[r²SCAN+U] Ni9Co2O12 (space group C2/m): magnetic moment = 0.0 Bohr magnetons per atom
[DFT (r2SCAN)] MgVRuIr (space group F-43m, no. 216): magnetic moment = 0.0 Bohr magnetons per atom
[r²SCAN+rVV10] CaLaAsTe (space group P4/mmm): calculated Eg = 0.3 eV
[DFT (r2SCAN)] diaspore (AlO(OH)): formation energy ΔEcp relative to the most competing phases = -21 meV per atom
[DFT (r2SCAN)] K3PO4 (space group Pnma, no. 62): incompressibility = 42 GPa
[DFT (r2SCAN)] Zr4Hg4C3 (space group P-3m1): volume = 18 Å^3/atom
[DFT (r2SCAN)] ordered CdSe0.5S0.5 (space group I41/amd, no. 141): incompressibility = 76 GPa
[r²SCAN+rVV10] KNaPbPt2Ir4B7N7Te12 (space group P1, no. 1): volume = 22 Å^3/atom
[DFT (LDA)] Ti4Ta2Sn3C4 (space group P-6m2): calculated Eg = 0.0 eV
[r²SCAN+rVV10] Rb3VSe4(210) surface (space group Pnma, no. 62): surface formation energy = 0.3 J/m2
[DFT (r2SCAN)] Lu2ReSi3 (space group P63/mmc): crystallographic density Dx = 10.37 g/cm3, formation energy ΔEcp relative to the most competing phases = 104 meV per atom, cohesive energy per atom = 5.59 eV/atom, density of states at the Fermi energy = 0.50 per eV per atom
[DFT (r2SCAN)] La17CmO24Cl6 (space group P2/m, no. 10): volume = 19 Å^3/atom
[hybrid DFT (HSE06)] karrooite (MgTi2O5): enthalpy of formation = -3.1 eV/atom; vs measured: formation enthalpy = -2509.3 kJ/mol (298 K, solution calorimetry)
[r²SCAN+rVV10] RaNbO3 (space group Pm-3m), (310) surface: workfunction = 2.4 eV
[a learned potential, on slabs that it relaxed and DFT didn't] Fe2RuHg (space group P42/mcm): Wulff-averaged surface energy from slabs optimized by a machine learning interatomic potential without DFT relaxation = 1.50 J/m2, relative area of the predominant {hkl} family on the equilibrium crystal shape (ECS), from MLIP-optimized slabs without DFT reoptimization = 52 %, flatness of the Wulff construction from slabs optimized with a machine-learned interatomic potential and not with DFT = 1, elongation of the equilibrium crystal shape from slabs relaxed with a machine-learned potential rather than DFT = 1.28, equilibrium morphology sphericity (slabs optimised by ML potential, not by DFT) = 0.91
[DFT (r2SCAN)] Ag6SiO4(SO4) (space group I41/amd, no. 141): enthalpy of formation = -1.1 eV/atom
[DFT (r2SCAN)] Mg2As2O7 (space group C2/c, no. 15): calculated Eg = 4.3 eV
[DFT (r2SCAN)] VIr2N (space group R3m): volume = 12 Å^3/atom
[DFT (r2SCAN)] Sc9Al4N6 (space group Cmcm, no. 63): incompressibility = 135 GPa
[DFT (r2SCAN)] NbRh4Be3 (space group P4/mmm): enthalpy of formation = -0.7 eV/atom
[DFT (r2SCAN)] K18Cd17As18 (space group P-6m2), no spin: crystallographic density Dx = 4.11 g/cm3, cohesive energy per atom = 2.12 eV/atom, density of states at the Fermi energy = 0.18 per eV per atom
[r²SCAN+rVV10] Ca3MgSnTe5 (space group P3m1, no. 156): enthalpy of formation = -1.3 eV/atom
[DFT (r2SCAN)] wurtzite-derived Mg2PN3(100) surface: NH3 adsorption energy (r2SCAN) = -1.22 eV
[DFT (r2SCAN)] KSrTiTaN4 (space group P4/nmm): enthalpy of formation = -1.3 eV/atom
[r²SCAN+U] Ni11O12 (space group C2): volume = 9 Å^3/atom
[r²SCAN+rVV10] GaAsO4 (space group Cmcm), (112) surface: semilocal IP = 8.02 eV, semi-local DFT electron affinity (EA) = 5.25 eV
[r²SCAN+rVV10] HfSb2 (space group I4/mcm), (110) surface: surface formation energy = 1.3 J/m2
[RPBE] Pd3Hg(114) surface (space group I4/mmm, no. 139): O adsorption energy (RPBE) = 1.59 eV, RPBE-calculated adsorption energy E_ads for OH = 0.87 eV, difference in adsorption energy (O minus OH) calculated with the RPBE functional = 0.72 eV
[DFT (r2SCAN)] NaSr2GdSn12O16 (space group Pm) (remark: the magnetic order is undecided): magnetic moment = 0.2 Bohr magnetons per atom
[SCAN] ScMnSi (space group P-62m): crystallographic density Dx = 4.36 g/cm3, density of states at the Fermi energy = 0.58 per eV per atom; vs measured: density = 4.44 g/cm³ (Fe2P type, X-ray density, X-ray diffraction)
[DFT (r2SCAN)] TiAg2Au(001) surface (space group P4/nmm, no. 129): workfunction = 4.3 eV
[B3LYP] Bi5GaGeSi5O21 (space group P1, no. 1): calculated Eg = 4.3 eV